First-principles data

We ran r²SCAN on In3AlO6 [R3] (at 9 GPa) (remark: doubtful) and found that its hole effective mass (harmonic mean over directions) is 2.475 m_0.

When ordered Sn0.2Ge0.8Te [Cm, monoclinic] (+1% uniaxial strain along [100]) is calculated with DFT-LDA, the hole effective mass (harmonic mean over directions) is 0.075 m_0.

When MnK2F4 [Fmmm, orthorhombic] (on the lattice of Rb2MnF4) is calculated with DFT-LDA (remark: doubtful), the hole effective mass (harmonic mean over directions) is 6.222 m_0.

We ran optB88-vdW on ordered MoTe1.25S0.75 [Cm, monoclinic] and found that its hole effective mass (harmonic mean over directions) is 2.059 m_0.

We ran r²SCAN on NaLiV2S4 [P-3m1] and found that its hole effective mass (harmonic mean over directions) is 1.065 m_0, its Voigt–Reuss–Hill shear modulus is 59.44 GPa, its Young's modulus (Voigt–Reuss–Hill average) is 144.0 GPa, its second-order elastic constant C11 is 182.6 GPa and its second-order elastic constant C12 is 49.50 GPa.

When ordered Li0.5Na0.5AlSe2 [I-42m, tetragonal] (on the lattice of LiAgAl2Se4) is calculated with GGA-PBEsol (remark: doubtful), the hole effective mass (harmonic mean over directions) is 1.252 m_0.

When ordered Mg0.5Hg0.5Te [C2/c, monoclinic] is calculated with DFT-LDA, the hole effective mass (harmonic mean over directions) is 0.359 m_0.

When CH4N2Se [P21212, orthorhombic] (at 3 GPa) is calculated with r2SCAN+D3(BJ), the hole effective mass (harmonic mean over directions) is 0.914 m_0.

We ran r²SCAN on Ta3NaRb2O9 [P-3m1, trigonal] (remark: doubtful) and found that its hole effective mass (harmonic mean over directions) is 1.518 m_0.

We ran LAK on Hf2ZrMoO8 [P-42m] (remark: doubtful) and found that its hole effective mass (harmonic mean over directions) is 1.565 m_0.

When Cu2MgSiSSe3 [Cm, monoclinic] is calculated with SCAN+rVV10, the hole effective mass (harmonic mean over directions) is 0.518 m_0.

We ran AM05 on Zn5HgS5Se [P3m1, trigonal] and found that its hole effective mass (harmonic mean over directions) is 0.443 m_0 and its median of the optical transition energies is 5.557 eV.

When a 2D sheet of Sn3TeSeS4 is calculated with DFT-LDA (remark: doubtful), the hole effective mass (harmonic mean over directions) is 0.475 m_0.

We ran GGA-PBEsol on Cd6S5Se [R3m, rhombohedral] (at 2 GPa) and found that its hole effective mass (harmonic mean over directions) is 0.326 m_0.

We ran GGA-PBEsol on CdKRbO2 [I4mm, tetragonal] (-3% biaxial strain in the (001) plane) and found that its hole effective mass (harmonic mean over directions) is 1.846 m_0, its median of the optical transition energies is 5.517 eV, its strain-induced change in total energy is 6.010 meV per atom and its average in-plane stress (tensile positive) is -1.351 GPa.

We ran PBEsol+D3 on ZnBeSi2As4 [I-42m, tetragonal] and found that its hole effective mass (harmonic mean over directions) is 0.189 m_0.

When H8TiP2F6 [P-3m1, trigonal] is calculated with r2SCAN+D3(BJ) (remark: doubtful), the hole effective mass (harmonic mean over directions) is 8.932 m_0.

We ran DFT-LDA on ordered Sn0.25Ge0.75Se0.75Te0.25 [Pm, monoclinic] (+2.4% biaxial strain in the (001) plane, other dimensions held) and found that its hole effective mass (harmonic mean over directions) is 0.483 m_0.

When PbCd3S2Te2 [R3m, rhombohedral] is calculated with AM05, the hole effective mass (harmonic mean over directions) is 0.287 m_0.

We ran r²SCAN on Ag2GeS3 [Cmc21] (+1.6% biaxial strain in the (100) plane) and found that its hole effective mass (harmonic mean over directions) is 1.369 m_0, its strain-induced change in total energy is 2.562 meV per atom and its average in-plane stress (tensile positive) is 1.205 GPa.

When AlZnCuSe3 [Cm, monoclinic] is calculated with AM05 (remark: doubtful), the hole effective mass (harmonic mean over directions) is 0.878 m_0.

We ran MGGAC on TiPbAs2O8 [C2/m, monoclinic] and found that its hole effective mass (harmonic mean over directions) is 1.167 m_0.

We ran GGA-PBEsol on Sc2S3 [Fddd, orthorhombic] (+2.4% biaxial strain in the (001) plane, other dimensions held) and found that its hole effective mass (harmonic mean over directions) is 0.419 m_0, its strain-induced change in total energy is 10.01 meV per atom and its average in-plane stress (tensile positive) is 3.081 GPa.

When K2SeCl2Br4 [I4/m, tetragonal] is calculated with GGA-PBEsol (remark: doubtful), the hole effective mass (harmonic mean over directions) is 2.563 m_0.

When VGaO4 [Pnc2, orthorhombic] is calculated with GGA-PBEsol (remark: doubtful), the hole effective mass (harmonic mean over directions) is 2.455 m_0.

When MgV2O5 [Cmcm] (-1.2% uniaxial strain along [001]) is calculated with r²SCAN (remark: doubtful), the hole effective mass (harmonic mean over directions) is 5.047 m_0.

When C12H16CdN2O8 [C2/m, monoclinic] (at 3 GPa) is calculated with HSE06+D3(BJ) (remark: doubtful), the hole effective mass (harmonic mean over directions) is 2.891 m_0.

We ran r²SCAN on Al2ScLaO6 [P4/mmm, tetragonal] (at 3 GPa) and found that its hole effective mass (harmonic mean over directions) is 0.855 m_0.

We ran GGA-PBEsol on PbBeZn2S4 [P3m1] (on the lattice of PbBeZn2Se4) (remark: doubtful: the gap is so narrow that the bands may be inverted) and found that its hole effective mass (harmonic mean over directions) is 0.511 m_0.

We ran r²SCAN on AlTaO4 [P1] (remark: doubtful) and found that its hole effective mass (harmonic mean over directions) is 2.977 m_0.

We ran r²SCAN on Tl2CaSe2O8 [R-3m, rhombohedral] (remark: doubtful: two programs disagree under PBEsol) and found that its hole effective mass (harmonic mean over directions) is 1.879 m_0.

We ran GGA-PBEsol on SnGe2SeTe2 [Cm, monoclinic] (remark: doubtful: the gap is so narrow that the bands may be inverted) and found that its hole effective mass (harmonic mean over directions) is 0.163 m_0.